[hybrid DFT (HSE06)] strontianite (SrCO3) [Pnma], (010) surface, 10.3 Å film: CBM depth below vacuum = 2.1 eV
[PBE0@PBE] NaNO2 [Imm2], (010) surface, 8.1 Å film: ionisation energy = 7.9 eV
[PBE+D3(BJ)] VTiP2S6 [#5], two-dimensional (2D) nanosheet, 1L nanosheet (remark: doubtful): magnetic moment per atom = 0.1 Bohr magnetons per atom
[DFT-PBE] Ga2In2PAs3(11-20) slab [#160], t_film = 10.2 Å: CBM depth below vacuum = 4.1 eV